DFT results

TiCuAl (F4̄3m, #216) was studied in DFT-LDA, where its lowest optical phonon at the zone centre (negative if imaginary) equals 271.8 cm⁻¹.